DD-PBE0 on HSE06 geometries predicts that Nb on Hf's site next to S on O's site in monoclinic HfO2 in P21/c (charge 0, spin 1/2, on the O site with 3 Hf at a mean 2.08 Å, about C1 symmetry, nucleus: Hf with 7 O at 2.04 to 2.23 Å, 3.49 Å from the atom with the most spin) has a net spin on the atom (in its Voronoi cell) of 0.004 electrons.